Simulation summary

At the r2SCAN with a full core hole level, an O atom (neighbours Ga at 1.86 Å (which has 4 O), Ga at 1.96 Å (5 O), Ga at 2.17 Å (5 O), In at 2.28 Å (7 O)) in amorphous indium gallium oxide with an atomic In:Ga ratio of 1:2 (defect-free quenched configuration #1, spectral broadening 1 eV, measured ZnO peak used as the energy calibration standard) (remark: such values missed their lab check; a learned potential made the glass) shows an onset of the O K-edge absorption (where the cross-section reaches 0.25 Mb) of 532.75 eV, a centroid of the O K-edge absorption (over 528 to 548 eV) of 538.84 eV, a peak energy of the O K-edge absorption (1st of 4 peaks) of 534.3 eV, a peak energy of the O K-edge absorption (2nd of 4 peaks) of 536.3 eV, a peak energy of the O K-edge absorption (3rd of 4 peaks) of 538.5 eV and a peak energy of the O K-edge absorption (4th of 4 peaks) of 543.5 eV. At the DD-r2SCAN level, As on Ge's site next to Ga on Ge's site in diamond-cubic Ge (Fd-3m) (in its lowest form at each charge) shows a relaxation volume (charge 0) of 1.4 Å³, a slope of the formation energy with tensile biaxial strain in the (001) plane (charge 0) of -8 meV/%, a slope of the formation energy with tensile strain under uniaxial stress along [110] (charge 0, minimum over orientations) of -5 meV/% and a slope of the formation energy with tensile strain under uniaxial stress along [110] (charge 0, maximum over orientations) of -3 meV/%. At the DFT (r2SCAN) level, scandium diffusing interstitially in Ta₄N₅ (No. 87) shows a Bader charge of Sc (at the transition state) of 1.80 e, a magnetic moment of Sc (at the transition state) of 0 μB, a relaxation volume (at the transition state) of 18.1 Å³ and a shortest Sc-N distance (at the transition state) of 2.06 Å. At the TASK level, O vacancy near the amorphous HfO₂/amorphous Al₂O₃ interface (0.9 angstroms inside the HfO₂ (amorphous) from interface 1) (remark: one site in one model; shallow levels aren't counted; the defect moves or rebonds away from this site; a lower structure may be missing) shows a stable charge with the Fermi level at the VBM of amorphous HfO2 of 2 e and a stable charge with the Fermi level at the CBM of amorphous HfO2 of 0.00 e.